Within HSE06 on r2SCAN geometries, an O atom (bonded to 2 In and 1 Ga; 3.00 Å from the defect) at an O vacancy (charge 0; the missing O was bonded to 2 In and 1 Ga; nearest metals In at 1.6 Å, Ga at 1.6 Å, In at 2.3 Å, In at 3.2 Å and Ga at 3.5 Å) in a-InGaO (In:Ga = 3:1) (remark: such values missed their lab check; a learned potential made the glass) is found to have a quadrupole coupling C_Q of ¹⁷O of 5.13 MHz.
Within PBEsol on HSE06 geometries, Co on Si's site in Si2N2O (Cmc21) (charge 0, spin 5/2, about C1 symmetry, nucleus: N with 2 Si at 1.71 to 1.72 Å and 1 Co at 1.84 Å, 1.84 Å from the atom with the most spin) is found to have an isotropic ¹⁴N hyperfine coupling a of 8.11 MHz, an axial ¹⁴N hyperfine coupling b (A∥ = a + 2b) of -1.97 MHz and a net spin on the atom (in its Voronoi cell) of 0.431 electrons.
Within PBEsol ΔSCF on r2SCAN+rVV10 geometries, a Ga atom (in CH5GaN; bonded to N and C, and to 2 O of the surface) of the adsorbed product of the step O-GaMe2* + NH3 → O-GaMe(NH2)* + CH4 (earlier: GaMe3 binds at O-H and loses Me as CH4) on hydroxylated α-cristobalite SiO₂(101) (single silanols, 4.9 OH/nm²) (adsorbed at a surface density of 0.61 × 10¹⁴ per cm²) (remark: its lab check passed, but had no case like this; its calibration, in a metal, may not carry over; the product may have lower forms) is found to have a core-level Ga 2p3/2 binding energy (from the vacuum level of the adsorbate-free surface, calibrated to one measured line) of 1123.52 eV.
gaseous RhBr3 (name: rhodium tribromide) was studied in G0W0@ωB97X-D3(BJ)//ωB97X-D3(BJ) (remark: not checked against measurements; a ground state's spin is unsure), where its binding energy of occupied level 7 (counted from the highest, with levels of like energy grouped) equals 12.9 eV, its binding energy of occupied level 8 (counted from the highest, with levels of like energy grouped) equals 13.1 eV, its binding energy of occupied level 9 (counted from the highest, with levels of like energy grouped) equals 24.0 eV and its binding energy of occupied level 10 (counted from the highest, with levels of like energy grouped) equals 24.3 eV.
A vacancy–hydrogen defect pair (V_B–Hᵢ) in hexagonal boron nitride (expt. lattice, Q = -2) was studied in r²SCAN (remark: such values missed their lab check), where its initial-state N 1s binding-energy shift from the perfect crystal (one atom 1.3 Å from the defect's centre) equals -2.59 eV, its initial-state N 1s binding-energy shift from the perfect crystal (one atom 1.5 Å from the defect's centre) equals -4.20 eV, its initial-state N 1s binding-energy shift from the perfect crystal (one atom 2.1 Å from the defect's centre) equals -2.99 eV, its initial-state N 1s binding-energy shift from the perfect crystal (one atom 2.7 Å from the defect's centre) equals -1.88 eV, its initial-state N 1s binding-energy shift from the perfect crystal (one atom 2.8 Å from the defect's centre) equals -1.55 eV and its initial-state N 1s binding-energy shift from the perfect crystal (one atom 3.0 Å from the defect's centre) equals -2.25 eV.
An iron interstitial (Feᵢ) in wurtzite gallium nitride (in the lowest-energy configuration along its migration path) was studied in HSE (remark: a rival form or path lies close; not checked against measurements), where its relaxation volume (charge +1, Fermi level at the valence band top) equals 15.2 Å³ and its relaxation volume (charge +1, Fermi level at the conduction band bottom) equals 21.3 Å³.
Within GGA-PBEsol, F-doped Al Σ5 (310)[001] symmetric tilt grain boundary (fcc) (area per solute atom of 1.01 nm²) (remark: the same calculation in r2SCAN missed its lab check) is found to have a segregation energy from its most stable form, off the lattice sites beside an empty Al site, in bulk Al (negative if bound) (most stable site) of -0.55 eV.
the polar Pca2₁ phase of HfO₂ with 6.25 cat.% Si and 6.25 cat.% Ti (no applied stress, Hf₂₈Si₂Ti₂O₆₄ quasirandom supercell (one configuration), homogeneous reversal via polar-spacer layer interchange) was studied in GGA-PBEsol (remark: not checked against measurements; the polar phase is strongly distorted), where its switching barrier equals 22.6 meV per formula unit, its energy of the reversed state relative to the start, with the dopants left in place equals 1.2 meV per formula unit and its spontaneous polarization (half the charge switched along c) equals 33.8 μC/cm².
An O atom (bonded to 3 In and 1 Zn; 3.72 Å from the defect) at two interstitial H from a split H2 (charge 0; as one H on metal and a hydroxyl; the metals nearest to either H are Zn at 1.8 Å, In at 2.0 Å, Zn at 2.5 Å, In at 2.6 Å and In at 2.6 Å) in amorphous In-Zn oxide (In:Zn = 2:1) was studied in LAK on r2SCAN geometries (remark: such values missed their lab check; a learned potential made the glass), where its quadrupole coupling C_Q of ¹⁷O equals 1.85 MHz.
near-interface Ga_As in an Al₂O₃/GaAs(001) stack with an As-terminated GaAs surface (9.4 Å into the GaAs from interface 2, the lower As-terminated (001) face of GaAs against Al2O3, at a site bonded to 4 Ga) was studied in r²SCAN (remark: one site in one model; not converged with the cell's size; the same calculation in HSE06 missed its lab check), where its effective correlation energy U (charge 0) equals 0.35 eV and its effective correlation energy U (charge -1) equals 0.35 eV.
Within r²SCAN, C on La's site in hexagonal La2O3 (P-3m1) (charge +1, at a 4-fold site of O, 4-fold site of O and a 4-fold site of O, C1 symmetry, local vibrational mode: the 6th highest of 6, mostly of atoms other than the defect's C) (remark: the structure may be metastable in r2SCAN) is found to have a share of the mode's kinetic energy (on an O 1.31 Å from the defect's C) of 0.38, a share of the mode's kinetic energy (on an O 1.30 Å from the defect's C, the higher in share of 2 such) of 0.30, a share of the mode's kinetic energy (on an O 1.30 Å from the defect's C, the lower in share of 2 such) of 0.25 and a share of the mode's kinetic energy (on the defect's C) of 0.07.
Within HISS, a tellurium-on-oxygen substitution (TeO) in alpha-alumina (total magnetization (μB): 1 for q = +5, 0 for q = +4, metastable minimum for q = +4) (remark: it has rearranged away from the named sites; an unsure charge correction; such barriers missed their lab check, and real ones can be far lower) is found to have a classical capture barrier from the configuration-coordinate curves (hole capture at charge +4) of 0.23 eV and a Marcus capture barrier (hole capture at charge +4) of 0.21 eV.
Within r2SCAN with half a core hole, an O atom (neighbours Zn at 1.91 Å (which has 4 O), Zn at 1.92 Å (4 O), Zn at 2.06 Å (4 O), Zn at 2.08 Å (5 O)) in amorphous Ga-Zn oxide (Ga:Zn = 1:5) (defect-free, quenched sample 5, 1 eV broadening, energy scale calibrated to ZnO's measured peak) (remark: not checked against measurements; a learned potential made the glass) is found to have a peak cross-section of the O K-edge absorption (1st of 2 peaks) of 1.12 Mb and a peak cross-section of the O K-edge absorption (2nd of 2 peaks) of 1.00 Mb.
Within ωB97M-V/SMD//B3LYP-D4, the intermediate in the aqueous cleavage of the Hf-N bond of HfF3-NH2 (a cluster model of the oxidised surface of a nitride of Hf) by HF with H3O⁺ (3 further explicit waters, etchant at 1 mol/L, its parts already together, a path on which the metal first binds the new group; at this point: with the bond whole and a new group other than water on the metal) is found to have a Hf-N Wiberg bond order (bond to the leaving group) of 0.37, an intrinsic atomic orbital charge on the central Hf of 1.91 e, an intrinsic atomic orbital charge on the leaving N of -0.81 e and a Hf-O Wiberg bond order (new bond) of 0.39.
Within HSE, a strontium–hydrogen defect pair (Sr_Hf–Hᵢ) in hafnium oxide (HfO₂) (Pca2₁, #29) (charge 0, spin 1/2, about C1 symmetry, nucleus: H with 1 O at 0.97 Å, 1 Sr at 2.41 Å and 1 Hf at 2.48 Å, part of the defect, 3.54 Å from the atom with the most spin) (remark: this charge is never the stable one; the electron may be partly the host's own) is found to have a principal ¹H hyperfine value (smallest in size) of -1.08 MHz, a principal ¹H hyperfine value (middle in size) of -1.49 MHz and a principal ¹H hyperfine value (largest in size) of 2.55 MHz.
Within HSE, a regular Si atom (as a self-trapping site) near the interface of SiO2 on Si(001) (model 2) (distance to interface 2 = 2.2 Å, in a-SiO₂, O coordination number 4) (remark: one site in one model) is found to have a net spin moment (charge state 0) of 0.00 μB.
Within r2SCAN ΔSCF, a calcium–vacancy defect pair (CaZr–VO) in monoclinic zirconia (charge 0, on the O site with 3 Zr at 2.05 to 2.16 Å, atom: Ca with 6 O at 2.20 to 2.34 Å, part of the defect) (remark: such values missed their lab check, which had only other elements) is found to have a core-level Ca 2p binding-energy shift (relative to Ca on Zr's site at charge -2) of 0.90 eV, an initial-state part of the Ca 2p shift (relative to Ca on Zr's site at charge -2) of 0.95 eV and a final-state (screening) part of the Ca 2p shift (relative to Ca on Zr's site at charge -2) of -0.05 eV.
A nitrogen–vacancy defect pair (NO–VIn) in IGZO (InGaZnO₄) (P2/m, #10) (Ga and Zn ordered in rows, charge -1, spin 1/2, on the In site with 6 O at a mean 2.19 Å and the O site with 1 Ga and 3 In at a mean 2.15 Å, about C1 symmetry, nucleus: In with 5 O at 2.10 to 2.27 Å and 1 N at 2.23 Å, 2.23 Å from the atom with the most spin) was studied in HSE (remark: this charge is never the stable one), where its quadrupole coupling eQVzz/h of ¹¹⁵In equals -90.8 MHz, its field-gradient asymmetry η equals 0.77, its net spin on the atom (in its Voronoi cell) equals -0.002 electrons, its net s spin on the atom (in its PAW sphere) equals -0.005 electrons, its net p spin on the atom (in its PAW sphere) equals -0.003 electrons and its net d spin on the atom (in its PAW sphere) equals 0.002 electrons.
gallium-doped Hf₀.₂₅Zr₀.₇₅O₂ in the polar Pca2_1 phase, Ga on 12.5% of cation sites with compensating V_O on 3.12% of O sites (zero external stress, random alloy modelled by one Zr₂₁Hf₇Ga₄O₆₂ SQS) was studied in r2SCAN+rVV10 (remark: the polar phase is strongly distorted), where its mean static permittivity (at fixed strain) equals 27.9, its static permittivity along the long axis a (at fixed strain) equals 20.4, its static permittivity along b (at fixed strain) equals 27.8 and its static permittivity along the polar axis c (at fixed strain) equals 35.4.
An O atom (bonded to 3 Ga; 2.41 Å from the defect) at interstitial H (charge +1; as a hydroxyl; nearest metals Ga at 2.3 Å, Ga at 2.6 Å, Ga at 2.7 Å, Ga at 2.7 Å and Ga at 2.9 Å) in am-Ga₂O₃ was studied in r²SCAN (remark: such values missed their lab check; a learned potential made the glass), where its quadrupole coupling C_Q of ¹⁷O equals 4.41 MHz and its field-gradient asymmetry η equals 0.42.
Within r²SCAN, an O atom (bonded to 2 In and 1 Ga at 1.91 to 2.13 Å) in a-InGaO (In:Ga = 1:1) (defect-free quenched configuration #6) (remark: such values missed their lab check; a learned potential made the glass) is found to have a quadrupole coupling C_Q of ¹⁷O of 4.79 MHz and a field-gradient asymmetry η of 0.70.
Within ωB97M-V/SMD//B3LYP-D4, the aqueous cleavage of the Ge-N bond of GeF3-NH2 (a cluster model of the oxidised surface of a nitride of Ge) by HF (3 further explicit waters, etchant at 1 mol/L, associative path) (remark: this method missed its lab check; the change with temperature is unreliable) is found to have a Gibbs energy barrier at 80 °C (largest rise from the reactants or any minimum reached first) of 93.7 kJ/mol and a log10 of the Eyring rate per bond in s⁻¹ (80 °C, 1 mol/L of etchant) of -1.0.
The reaction Si-O + HF → Si-F + H-O of one molecule with one Si-O bond in CaMgSi₂O₆ in non-crystalline form (at one 1.6 Å bond picked as typical, with the attacked Si bonded to 4 O, and the leaving O to 1 Si, 1 Mg and 1 Ca at angles of 118° and 144° to the bond) was studied in PBE0-D3(BJ) on r2SCAN+rVV10 geometries (remark: a learned potential made the glass; the molecule splits at another bond first), where its calculated gap of the cell at Γ (in the product) equals 6.40 eV.
Within LAK ΔSCF on r2SCAN geometries, an O atom (of a hydroxyl; neighbours Zn at 2.11 Å (which has 4 O), In at 2.17 Å (5 O), In at 2.34 Å (6 O); H at 0.980 Å; 0.98 Å from the defect) at interstitial H (charge +1; as a hydroxyl; nearest metals Zn at 2.4 Å, In at 2.5 Å, Zn at 2.7 Å, In at 2.8 Å and Ga at 2.8 Å) in amorphous indium gallium zinc oxide with an atomic ratio of In:Ga:Zn = 3:1:2 (remark: a learned potential made the glass; without the cell's charged background, about 0.2 eV higher per unit of positive charge) is found to have a core-level O 1s binding-energy shift (relative to its element's mean in the defect-free film) of 2.17 eV.